Q: What does HISS give for a (11-20)-oriented MoRu7 surface (P-6m2) (film thickness 5.4 Å) (remark: doubtful: it includes the strain energy of another functional's geometry)?
A: The surface energy is 3.6 J m-2.

Q: What does optB88-vdW give for a (110)-oriented MgVRu2 surface (P4/mmm) (film thickness 4.2 Å) (remark: doubtful: it includes the strain energy of another functional's geometry)?
A: The surface energy is 2.4 J m-2.

Task: estimate the GGA-PBEsol result for a (010)-oriented TeSe surface (P2_12_12_1) (film thickness 6.6 Å).
Answer: surface energy 0.1 J m-2

Q: What does HSEsol give for the (001) surface of YScIr (Pnma) (8.6 Å film) (remark: doubtful: it includes the strain energy of another functional's geometry)?
A: The surface energy is 1.2 J m-2.

Q: What does HSE12s give for a (010)-oriented TiRh2 surface (Pnma) (film thickness 8.2 Å) (remark: doubtful: it includes the strain energy of another functional's geometry)?
A: The surface energy is 2.4 J m-2.

Q: What does SCAN+rVV10 give for a (110)-oriented Hf2Zn2Ga surface (Cmmm) (film thickness 8.0 Å) (remark: doubtful: it includes the strain energy of another functional's geometry)?
A: The surface energy is 2.4 J m-2.

Task: estimate the rMS-RPBEl result for the (010) surface of HfIn2 (Cmmm) (13.5 Å film) (remark: doubtful: it includes the strain energy of another functional's geometry).
Answer: surface energy 1.1 J m-2

Q: What does BEEF-vdW give for a (110)-oriented Sc3NiZn2 surface (P4/mmm) (film thickness 9.1 Å) (remark: doubtful: it includes the strain energy of another functional's geometry)?
A: The surface energy is 1.3 J m-2.

Q: What does r²SCAN+D3(BJ)-ATM give for a (111)-oriented Sc6Sn2N surface (Fm-3m) (film thickness 5.1 Å)?
A: The surface energy is 1.3 J m-2.

Q: What does PET-OMat-S (machine-learned potential) give for a (110)-oriented FeCo2Pt surface (P4mm) (film thickness 5.6 Å)?
A: The surface energy is 2.3 J m-2.

Task: estimate the r2SCAN meta-GGA result for the (11-20) surface of InBiTe2 (R3m) (13.1 Å film).
Answer: surface energy 0.3 J m-2

Q: What does r2SCAN meta-GGA give for a (110)-oriented Nb3Ir4Zn surface (P4/mmm) (film thickness 4.0 Å)?
A: The surface energy is 2.4 J m-2.